1. Ni2B in I4/mcm: r2SCAN + Boltzmann transport (remark: this method missed its lab check) electron-phonon resistivity at 673 K along [100] 24.8 μΩ cm, c-axis phonon-limited resistivity at 673 K 15.9 μΩ cm, average electrical resistivity over crystal directions at 673 K, phonon scattering only 20.9 μΩ cm
2. a-InGaZnO₄ cooled at a rate of 270 × 10¹² K/s, O atom (bonded to 2 In and 2 Zn; 3.53 Å from the defect) at an O vacancy holding one H (charge +1; as H on metal; the missing O was bonded to 1 In, 1 Ga and 1 Zn; nearest metals Ga at 1.8 Å, Zn at 1.9 Å, In at 2.2 Å, Zn at 3.2 Å and Ga at 3.2 Å): DFT-r2SCAN (remark: such values missed their lab check; a learned potential made the glass) ¹⁷O quadrupole coupling C_Q (eQV_zz/h) 2.19 MHz, EFG asymmetry parameter η 0.32
3. the gas-phase ligand exchange PtCl2(CO)2 + AlI3 → PtClI(CO)2 + AlClI2: PW6B95-D3(BJ)//ωB97X-D3(BJ) (remark: not checked against measurements; the saddle lies below the separated products) 298 K activation enthalpy for the singlet channel measured from the separated-reactant asymptote -69.8 kJ mol⁻¹
4. amorphous InZnO_x (In/Zn = 1/5), O atom (neighbours Zn at 1.92 Å (which has 4 O), Zn at 1.98 Å (4 O), Zn at 2.01 Å (4 O), In at 2.25 Å (5 O)), pristine, quenched model 1: LAK ΔSCF on r2SCAN geometries (remark: not checked against measurements; a learned potential made the glass) O 1s XPS binding energy shift vs. the mean over O atoms in the defect-free film 0.02 eV
5. initially clean bixbyite In₂O₃(111) with 5.1 O atoms per nm² each replaced by 2 Br, removal of one surface atom as InBr3(g), cell area 1.78 nm²: RPBE//r2SCAN+rVV10 (remark: not checked against measurements; a rebuilt layer, which a real surface needn't reach; an upper bound) removal energy at the easiest site found, with any ligands taken from the surface -0.04 eV
6. the gas-phase dissociative electron attachment e⁻ + NMe2 → NMe + CH3⁻, parent molecule: dimethylaminyl radical: r2SCAN-D4//ωB97X-D3(BJ) (remark: not checked against measurements) thermochemical threshold Eth(0 K) 3.00 eV
7. cubic scandium(III) oxide in Ia3̄, Al atom occupying a Sc lattice site, ground-state configuration in each charge state: DFT-HSE06 (remark: not checked against measurements) trace of the relaxation volume tensor for q = -1, EF at the VBM -5.3 Å³, charge-state -1 relaxation volume, Fermi level pinned to the conduction band edge -6.6 Å³
8. dissociation of adsorbed CCHCH₂CHCCH₂CH₂CHO into adsorbed CCHCH₂CCCH₂CH₂CHO and H on Ru(0001): r2SCAN+rVV10//rev-vdW-DF2 (remark: the same calculation in rev-vdW-DF2 missed its lab check) Ea from the adsorbed reactant 0.11 eV